potassium (K) in Im-3m / GGA-PBEsol / density of electronic states g(E) within roughly 0.4 eV on either side of the Fermi level 0.780 states/eV per atom
Nb3VO8 in Immm / GGA-PBEsol / density of electronic states g(E) within roughly 0.4 eV on either side of the Fermi level 0.484 states/eV per atom / spin polarization near the Fermi level 23.38 % / max. atomic spin moment ms 1.764 Bohr magnetons
MoSi2C3 in P3m1, Sb substituting for Si (site 1 of 2), 12.5% Sb / GGA-PBE / density of electronic states g(E) within roughly 0.4 eV on either side of the Fermi level 0.380 states/eV per atom
copper dialuminide (CuAl2) in Cmmm, neutral Al antisite on the Cu site (Al_Cu), 36-atom host supercell / GGA-PBE / density of electronic states g(E) within roughly 0.4 eV on either side of the Fermi level 0.343 states/eV per atom
Mo3WN4 in P-6m2 / GGA-PBE / density of electronic states g(E) within roughly 0.4 eV on either side of the Fermi level 0.426 states/eV per atom
AuMg5 in R32 / rVV10 (remark: doubtful) / density of electronic states g(E) within roughly 0.4 eV on either side of the Fermi level 0.345 states/eV per atom
NbHfCN in R3m, Mo dopant on a Nb site (Mo_Nb), 1 out of 7 / GGA-PBEsol / density of electronic states g(E) within roughly 0.4 eV on either side of the Fermi level 0.325 states/eV per atom
SrCaNbTiO6 in Pmmm / DFT-LDA / density of electronic states g(E) within roughly 0.4 eV on either side of the Fermi level 0.201 states/eV per atom
Ni3Sb4 in C2/m / GGA-PBE / density of electronic states g(E) within roughly 0.4 eV on either side of the Fermi level 0.516 states/eV per atom
Nb3TaN4 in P-6m2, neutral Nb-site vacancy (V_Nb) (site 1 of 2), 32-atom host supercell / optB88-vdW / density of electronic states g(E) within roughly 0.4 eV on either side of the Fermi level 0.264 states/eV per atom
O3-TiNaO2 in R-3m / LAK / density of electronic states g(E) within roughly 0.4 eV on either side of the Fermi level 0.308 states/eV per atom
HfZr2TaS8, sheet / r²SCAN / density of electronic states g(E) within roughly 0.4 eV on either side of the Fermi level 0.307 states/eV per atom